{"compound": "NiSi", "space_group": "Pnma", "system": "free-standing 1.17 nm thick (010) film, 7 atomic layers, with 3.5 H atoms/nm² adsorbed in an ordered layer on the top face", "method": "r²SCAN", "remark": "not checked against measurements", "adsorption energy per H atom (against ½ H2, negative if bound, without zero-point energy) [eV]": -0.52}
{"compound": "CoSi2", "space_group": "Fm-3m", "system": "free-standing 1.24 nm thick (100) film, 9 atomic layers, both faces Si-terminated, with 7.1 H atoms/nm² adsorbed in an ordered layer on the top face", "method": "RPBE on rescaled r2SCAN geometries", "remark": "not checked against measurements", "adsorption energy per H atom (against ½ H2, negative if bound, without zero-point energy) [eV]": -0.51}